Computed values

BaYAgO3 in P2_1/m
functional: r2SCAN meta-GGA
electronic contribution to the dielectric constant: 4.29
ionic dielectric constant ε_ion: 8.94
refractive index (RI): 2.07
linear birefringence: 0.068
sub-gap reflectivity R: 0.122
high-frequency polarizability α∞: 13.9 Å³ per formula unit

TiP-type hafnium phosphide in P6_3/mmc
functional: PBEsol+SOC
resistivity at 300 K with current parallel to a: 24 micro-ohm cm
electrical resistivity along the c axis at 300 K: 40 micro-ohm cm

Mg2CoH5 in P4/nmm, electrons
functional: r²SCAN+SOC
remark: The undoped crystal's own electrons and holes change the coefficient by 10 μV/K or more up to 10¹⁹ per cm³ at 600 K and up to 10²⁰ at 900 K, and the second set's often at heavier doping and lower temperature too. Those values hang on the gap, and on giving electrons and holes the same relaxation time. r2SCAN usually makes a gap too narrow. HSE06 gives these bands a gap of 1.32 eV
thermopower at 300 K for a doping level of 1e+18 cm⁻³: -514 μV/K
thermopower at 300 K for a doping level of 1e+19 cm⁻³: -318 μV/K
thermopower at 300 K for a doping level of 1e+20 cm⁻³: -138 μV/K
thermopower at 300 K for a doping level of 1e+21 cm⁻³: -35 μV/K

AgSbTeO6 in P-31c
functional: r2SCAN meta-GGA
average LO phonon energy: 48 meV

KNdTe4 in P4/nbm, calculated at 300 K
functional: r²SCAN+rVV10
κ_lat: 1.3 W/(m·K)
isotopically pure κph: 1.4 W/(m·K)
lattice thermal conductivity at a crystallite size of 100 nm: 1.0 W/(m·K)
phonon thermal diffusivity Dph: 1.2 mm²/s
heat capacity at constant volume (Cv): 1.17 MJ/(m³ K)
heat-capacity-weighted anharmonic phonon linewidth as a percentage of frequency: 2.4

Li4(OH)3Cl in P2_1/m
functional: r2SCAN meta-GGA
rms vibrational amplitude of Li in the a direction at 298 K: 0.134 Å
b-axis RMS displacement of Li at 298 K: 0.142 Å
root-mean-square displacement of lithium along the c axis at 298 K: 0.151 Å
rms vibrational amplitude of O in the a direction at 298 K: 0.122 Å
b-axis RMS displacement of O at 298 K: 0.130 Å
root-mean-square displacement of oxygen along the c axis at 298 K: 0.140 Å

ordered Mg0.5Hg0.5SnP2 in I-4
functional: r²SCAN+rVV10
one-dimensional r.m.s. amplitude of vibration of magnesium atoms at 298 K: 0.115 Å
one-dimensional r.m.s. amplitude of vibration of mercury atoms at 298 K: 0.138 Å
one-dimensional r.m.s. amplitude of vibration of tin atoms at 298 K: 0.098 Å
one-dimensional r.m.s. amplitude of vibration of phosphorus atoms at 298 K: 0.101 Å

CrGeNbO6 in P4_2nm, calculated at 600 K
functional: r²SCAN+U
cubic force at classical thermal amplitudes (% of harmonic): 19
four-phonon scattering as a percentage of all scattering of heat-carrying phonons: 8
coherences' conductivity κC as a percentage of total lattice thermal conductivity: 14

Li2SeO4·H2O in P2_1, hole transport
functional: r²SCAN+SOC
remark: The holes are so heavy that they may hop rather than move in bands, which the calculation assumes
thermopower at 900 K for a doping level of 1e+18 cm⁻³: 914 μV/K
thermopower at 900 K for a doping level of 1e+19 cm⁻³: 716 μV/K
thermopower at 900 K for a doping level of 1e+20 cm⁻³: 518 μV/K
thermopower at 900 K for a doping level of 1e+21 cm⁻³: 320 μV/K

Ga2S3 in Cm
functional: r²SCAN and r²SCAN+rVV10
remark: signs depend on the cell's orientation
r62^ion: -0.56 pm/V
r42^ion: -1.03 pm/V
r31^ion: 0.33 pm/V
r53^ion: 0.22 pm/V
r13^ion: -0.44 pm/V
r33^ion: -0.24 pm/V

ordered Hg0.5Zn0.5S in I-42d
functional: r²SCAN+SOC
remark: The undoped crystal's own electrons and holes change the coefficient by 10 μV/K or more up to 10¹⁸ per cm³ at 900 K, and the second set's often at heavier doping and lower temperature too. Those values hang on the gap, and on giving electrons and holes the same relaxation time. r2SCAN usually makes a gap too narrow. HSE06 gives these bands a gap of 1.62 eV
intrinsic Seebeck coefficient along the a axis at 600 K: -575 μV/K
intrinsic Seebeck coefficient along the a axis at 900 K: -363 μV/K
intrinsic Scc(600 K): -561 μV/K
intrinsic Scc(900 K): -352 μV/K

CoMn2SiO4 in Cm
functional: r²SCAN+U and HSE06
static εr: 11.0

BiAl2SbO8 in Cmmm
functional: r2SCAN meta-GGA
rms vibrational amplitude of Sb in the a direction at 298 K: 0.048 Å
b-axis RMS displacement of Sb at 298 K: 0.056 Å
root-mean-square displacement of antimony along the c axis at 298 K: 0.043 Å
rms vibrational amplitude of O in the a direction at 298 K: 0.074 Å
b-axis RMS displacement of O at 298 K: 0.071 Å
root-mean-square displacement of oxygen along the c axis at 298 K: 0.062 Å

pyroxene CaCoGe2O6
functional: r²SCAN+U
rms vibrational amplitude of Ca in the a direction at 298 K: 0.093 Å
b-axis RMS displacement of Ca at 298 K: 0.081 Å
root-mean-square displacement of calcium along the c axis at 298 K: 0.083 Å
rms vibrational amplitude of Co in the a direction at 298 K: 0.077 Å
b-axis RMS displacement of Co at 298 K: 0.076 Å
root-mean-square displacement of cobalt along the c axis at 298 K: 0.070 Å

ordered Mg0.25Hg0.5Cd0.25Se in I-42m, free carriers (electrons)
functional: r²SCAN+SOC
remark: The undoped crystal's own electrons and holes change the coefficient by 10 μV/K or more up to 10¹⁸ per cm³ at 900 K, and the second set's often at heavier doping and lower temperature too. Those values hang on the gap, and on giving electrons and holes the same relaxation time. r2SCAN usually makes a gap too narrow. HSE06 gives these bands a gap of 1.03 eV
thermopower at 600 K for a doping level of 1e+18 cm⁻³: -271 μV/K
thermopower at 600 K for a doping level of 1e+19 cm⁻³: -113 μV/K

PtSnSe4 in P2/m
functional: HSE06+SOC
S (undoped, τ ∝ 1/DOS, 600 K): 654 μV/K
S (undoped, τ ∝ 1/DOS, 900 K): 428 μV/K